Calculated properties

Al at the Σ9 symmetric tilt GB in fcc Cu with boundary plane (114) and tilt axis [1-10], Cu-site substitution, solute areal density 0.92 nm⁻²; PBEsol + Landauer transport (remark: the same calculation in r2SCAN missed its lab check on pure metals' clean boundaries; a lower structure may exist; may not be converged); excess specific resistance relative to the clean boundary 0.011 fΩ m²; resistance–area product (RA) 0.128 fΩ m²; 1 − T̄ (T̄ = mean electron transmission probability) 12.7 %; Landauer conductance per unit area 0.9910 ×10¹⁵ S/m²
interstitial C solute at the Σ33 (-2 -13 5)/(-3 -3 2) asymmetric grain boundary of bcc Mo, θ = 33.6°, MLFF-screened site, rank 16 out of 76 counting from the most stable, areal solute concentration 0.72 atoms/nm²; r2SCAN + Landauer transport (remark: this method missed its lab check on pure metals' clean boundaries); excess specific resistance relative to the clean boundary 0.063 fΩ m²; resistance–area product (RA) 0.902 fΩ m²; mean electron reflection probability for incidence from the (-2 -13 5) grain 52.6 %; mean electron reflection probability for incidence from the (-3 -3 2) grain 51.9 %; Landauer conductance per unit area 0.5796 ×10¹⁵ S/m²
H at the Σ3 (112)[1-10] symmetric tilt grain boundary in fcc Rh, interstitial, 5.65 solute atoms per nm²; LAK + Landauer transport (remark: the same calculation in r2SCAN missed its lab check on pure metals' clean boundaries; may not be converged); excess specific resistance relative to the clean boundary -0.002 fΩ m²; resistance–area product (RA) 0.346 fΩ m²; 1 − T̄ (T̄ = mean electron transmission probability) 44.6 %; Landauer conductance per unit area 1.292 ×10¹⁵ S/m²
CsCl-type NiAl bicrystal with S-for-Ni substitution at its Σ5 (210)[001] symmetric tilt boundary, GB solute coverage = 2.73 atoms nm⁻²; PBEsol + Landauer transport (remark: the same calculation in r2SCAN missed its lab check on pure metals' clean boundaries; the solute changed the boundary's structure; may not be converged); excess specific resistance relative to the clean boundary 0.341 fΩ m²; resistance–area product (RA) 1.12 fΩ m²; 1 − T̄ (T̄ = mean electron transmission probability) 53.5 %; Landauer conductance per unit area 0.4756 ×10¹⁵ S/m²
interstitial N at the asymmetric 70° grain boundary (10 -6 -4 1)/(8 -6 -2 -9) in hcp Ru, site ranked 42 of 130 from the most stable by a learned potential, 0.99 solute atoms per nm²; LAK + Landauer transport (remark: the same calculation in r2SCAN missed its lab check on pure metals' clean boundaries); excess specific resistance relative to the clean boundary 0.079 fΩ m²; resistance–area product (RA) 0.844 fΩ m²; mean electron reflection probability for incidence from the (10 -6 -4 1) grain 54.4 %; mean electron reflection probability for incidence from the (8 -6 -2 -9) grain 59.9 %; Landauer conductance per unit area 0.6769 ×10¹⁵ S/m²